DFT results

rutile GeO2 [P42/mnm, #136], F dopant on an O site, net charge +1 e by HSE06 -> distance between F and its 2 nearest Ge neighbours 2.01 Å, radial force constant kr between F and each of its 2 nearest Ge neighbours 0.9 eV/Å², distance between F and its 3rd closest Ge neighbor 2.07 Å, k_stretch(F–Ge) for the 3rd nearest Ge -1.2 eV/Å², shortest F–O interatomic distance 2.40 Å, F–O stretching force constant for the nearest O atom 6.0 eV/Å²